Calculated properties

DD-PBE0 on HSE06 geometries gives the Nb_Zr–Mg_Zr pair in baddeleyite (ZrO2) (charge -2, spin 1/2, about C1 symmetry, nucleus: O with 1 Zr at 1.98 Å, 1 Nb at 1.99 Å and 1 Mg at 2.16 Å, 1.99 Å from the atom with the most spin) (remark: the sign means little, as η is near 1) an electric quadrupole interaction constant eQV_zz/h of O-17 of -1.62 MHz.
r²SCAN on HSE06 geometries gives the W_Hf–Sn_Hf pair in monoclinic HfO2 (charge -1, spin 1/2, about C1 symmetry, nucleus: O with 2 Hf at 2.01 to 2.09 Å and 1 Sn at 2.09 Å, 3.85 Å from the atom with the most spin) (remark: this charge is never the stable one; may be spin-contaminated) an electric quadrupole interaction constant eQV_zz/h of O-17 of -2.48 MHz and a net spin within the atom's Voronoi cell of -0.052 electrons.
r²SCAN on HSE06 geometries gives the H_i–Y_Hf pair in hafnon (HfSiO4) (charge -1, spin 1/2, about C1 symmetry, nucleus: O with 1 Si at 1.63 Å, 1 Hf at 2.09 Å and 1 Y at 2.41 Å, 1.9 Å from the atom with the most spin) (remark: this charge is never the stable one) an electric quadrupole interaction constant eQV_zz/h of O-17 of -3.05 MHz and a net spin within the atom's Voronoi cell of 0.141 electrons.
r²SCAN on HSE06 geometries predicts that Ca_Ga in beta-Ga2O3 (charge +1, spin 1, on the Ga site with 6 O at a mean 2.00 Å, about C1 symmetry, nucleus: O with 3 Ga at 1.84 to 1.98 Å, 2.73 Å from the atom with the most spin) has an electric quadrupole interaction constant eQV_zz/h of O-17 of 2.90 MHz and a net spin within the atom's Voronoi cell of 0.135 electrons.